Simulation summary

compound  case  theory  remark  average ion-clamped dielectric constant ε_∞
tetragonal (P42/nmc) Hf0.5Zr0.5O2 with V on 12.5% of the cation sites and N on 6.25% of the anion sites  stress-free, one quasi-random Hf14Zr14V4O60N4 cell  GGA-PBEsol  not checked against measurements; the tetragonal cell is distorted, and is tetragonal only on average  5.82
Ga-doped tetragonal (P42/nmc) ZrO2 with Ga on 6.25% of cation sites and compensating vacancies on 1.56% of O sites  Zr30Ga2O63 SQS supercell, one configuration, matched to the polar phase's (001) plane at -1% biaxial strain, own lowest-energy orientation  DFT-LDA  not checked against measurements  5.48
monoclinic P21/c HfO2 co-doped with In (12.5%) and Nb (12.5%) on the cation sublattice  cell and ions relaxed to zero stress, single Hf24In4Nb4O64 SQS cell  DFT-LDA  not checked against measurements  5.23
tetragonal (P42/nmc) HfO2 with Gd on 3.12% of the cation sites, Sc on 3.12% of the cation sites and compensating vacancies on 1.56% of the O sites  stress-free, one quasi-random Hf30GdScO63 cell  HSE  not checked against measurements; the tetragonal cell is distorted, and is tetragonal only on average  4.36
monoclinic (P21/c) ZrO2 with Sc on 12.5% of the cation sites and Ta on 12.5% of the cation sites  stress-free, one quasi-random Zr24Sc4Ta4O64 cell  DFT-LDA  not checked against measurements  5.37
P42/nmc Hf0.5Zr0.5O2 containing 12.5 cation% Mo and compensating cation vacancies on 6.25% of the cation sites  cell and ions relaxed to zero stress, single Zr14Hf12Mo4O64 SQS cell  r²SCAN  not checked against measurements; the tetragonal cell is distorted, and is tetragonal only on average  5.04
monoclinic (P21/c) phase of HfO2 doped with Si at 6.25% of cation sites in a planar arrangement filling adjacent cation layers in sequence, perpendicular to the polar phase's c axis  unstrained Hf30Si2O64 supercell  GGA-PBEsol  not checked against measurements  4.88
P21/c ZrO2 co-doped with 3.12% Y on the cation sublattice and 1.56% F on the anion sublattice  cell and ions relaxed to zero stress, single Zr31YO63F SQS cell  r²SCAN+rVV10  not checked against measurements  4.83
tetragonal (P42/nmc) Hf0.5Zr0.5O2 with Al on 9.38% of the cation sites and P on 9.38% of the cation sites  stress-free, one quasi-random Hf13Zr13Al3P3O64 cell  DFT-LDA  not checked against measurements; the tetragonal cell is distorted, and is tetragonal only on average  4.96
t-Hf0.5Zr0.5O2 (space group P42/nmc) co-doped with 6.25% Al and 3.12% Ge on cation sites plus 1.56% compensating V_O per O site  cell and ions relaxed to zero stress, single Zr15Hf14Al2GeO63 SQS cell  r²SCAN  not checked against measurements; the tetragonal cell is distorted, and is tetragonal only on average  4.73
monoclinic (P21/c) HfO2 with Al on 12.5% of the cation sites, Ge on 6.25% of the cation sites and compensating vacancies on 3.12% of the O sites  stress-free, one quasi-random Hf26Al4Ge2O62 cell  r²SCAN  not checked against measurements  4.32
t-phase ZrO2 (space group P42/nmc) with 6.25 cation% Al and 6.25 cation% V  cell and ions relaxed to zero stress, single Zr28Al2V2O64 SQS cell  DFT-LDA  not checked against measurements; the tetragonal cell is distorted, and is tetragonal only on average  5.51
polar orthorhombic (Pca21) Hf0.5Zr0.5O2 with Ce on 25% of the cation sites  stress-free, one quasi-random Hf12Zr12Ce8O64 cell  r²SCAN  not checked against measurements  5.40
tetragonal (P42/nmc) Hf0.5Zr0.5O2 with Ca on 6.25% of the cation sites and compensating vacancies on 3.12% of the O sites  clamped to the polar phase's (111) plane at +2% biaxial strain, in its own lowest orientation, one quasi-random Hf15Zr15Ca2O62 cell  r²SCAN  not checked against measurements; the tetragonal cell is distorted, and is tetragonal only on average  4.73
monoclinic (P21/c) ZrO2 with Y on 3.12% of the cation sites and V on 3.12% of the cation sites  stress-free, one quasi-random Zr30YVO64 cell  GGA-PBEsol  not checked against measurements  5.40
silicon-doped tetragonal-phase Hf0.5Zr0.5O2 (P42/nmc), doping level 6.25% of cation sites  Hf15Zr15Si2O64 SQS supercell, one configuration, matched to the polar phase's (111) plane at -3% biaxial strain, own lowest-energy orientation  DFT-LDA  not checked against measurements; the tetragonal cell is distorted, and is tetragonal only on average  5.16
tetragonal (P42/nmc) HfO2 with Ca on 6.25% of the cation sites and compensating vacancies on 3.12% of the O sites  clamped to the polar phase's (001) plane at -2% biaxial strain, in its own lowest orientation, one quasi-random Hf30Ca2O62 cell  r²SCAN  not checked against measurements; the tetragonal cell is distorted, and is tetragonal only on average  4.62
t-phase ZrO2 (space group P42/nmc) with 3.12 cation% La and 3.12 cation% Nb  cell and ions relaxed to zero stress, single Zr30LaNbO64 SQS cell  r²SCAN+rVV10  not checked against measurements  5.12
Tb-doped tetragonal (P42/nmc) ZrO2 with Tb on 6.25% of cation sites and compensating vacancies on 1.56% of O sites  cell and ions relaxed to zero stress, single Zr30Tb2O63 SQS cell  DFT-LDA  not checked against measurements  5.53
tetragonal HfO2 in P42/nmc with non-compensating O vacancies at 1.56% of the O sites  lattice-matched to the (001) plane of the polar phase at 0% biaxial strain, in its own lowest-energy orientation, Hf32O63 supercell  GGA-PBEsol  not checked against measurements  5.33
polar orthorhombic ZrO2 whose cation sites are 6.25% Al and 6.25% Ga, with 3.12% of the O sites vacant to compensate  cell and ions relaxed to zero stress, single Zr28Al2Ga2O62 SQS cell  HSE  not checked against measurements; the polar phase is strongly distorted  4.48
vacancy-compensated P21/c ZrO2 with 6.25 cation% Sr and 3.12% of the O sites empty (dopants filling adjacent cation layers in sequence, layer normal along c of the polar phase)  unstrained Zr30Sr2O62 supercell  DFT-LDA  not checked against measurements  5.15
monoclinic P21/c HfO2 co-doped with Sc (3.12%) and Nb (3.12%) on the cation sublattice  cell and ions relaxed to zero stress, single Hf30ScNbO64 SQS cell  r²SCAN+rVV10  not checked against measurements  4.64
Al-doped tetragonal ZrO2 (P42/nmc, 6.25% cation substitution, 1.56% of O sites vacant for charge compensation) with dopants sequentially filling adjacent cation planes perpendicular to the b axis of the polar phase  unstrained Zr30Al2O63 supercell  HSE  not checked against measurements  4.67
monoclinic (P21/c) HfO2 with La on 6.25% of the cation sites and Mo on 3.12% of the cation sites  stress-free, one quasi-random Hf29La2MoO64 cell  r²SCAN+rVV10  not checked against measurements  4.72
P21/c HfO2 co-doped with 12.5% Y on the cation sublattice and 6.25% F on the anion sublattice  cell and ions relaxed to zero stress, single Hf28Y4O60F4 SQS cell  DFT-LDA  not checked against measurements  4.74
t-Hf0.5Zr0.5O2 (space group P42/nmc) co-doped with 6.25% Gd and 6.25% Ga on cation sites plus 3.12% compensating V_O per O site  cell and ions relaxed to zero stress, single Hf14Zr14Gd2Ga2O62 SQS cell  HSE  not checked against measurements  4.49
t-phase ZrO2 (space group P42/nmc) with 6.25 cation% Sr and 6.25 cation% Mo  cell and ions relaxed to zero stress, single Zr28Sr2Mo2O64 SQS cell  GGA-PBEsol  not checked against measurements  5.59
Ca-doped tetragonal (P42/nmc) ZrO2 with Ca on 6.25% of cation sites and compensating vacancies on 3.12% of O sites  cell and ions relaxed to zero stress, single Zr30Ca2O62 SQS cell  r²SCAN+rVV10  not checked against measurements; the cell is held, and may deform if free  4.96
polar orthorhombic Hf0.5Zr0.5O2 whose cation sites are 6.25% Al and 6.25% Y, with 3.12% of the O sites vacant to compensate  cell and ions relaxed to zero stress, single Hf14Zr14Al2Y2O62 SQS cell  r²SCAN  not checked against measurements  4.70
Bi-doped tetragonal (P42/nmc) Hf0.5Zr0.5O2 with Bi on 18.8% of cation sites and compensating vacancies on 4.69% of O sites  cell and ions relaxed to zero stress, single Hf13Zr13Bi6O61 SQS cell  DFT-LDA  not checked against measurements; the tetragonal cell is distorted, and is tetragonal only on average  5.71
Sc-doped tetragonal (P42/nmc) Hf0.5Zr0.5O2 with Sc on 12.5% of cation sites and compensating vacancies on 3.12% of O sites  Hf14Zr14Sc4O62 SQS supercell, one configuration, matched to the polar phase's (111) plane at +2% biaxial strain, own lowest-energy orientation  r²SCAN  not checked against measurements; the tetragonal cell is distorted, and is tetragonal only on average  4.77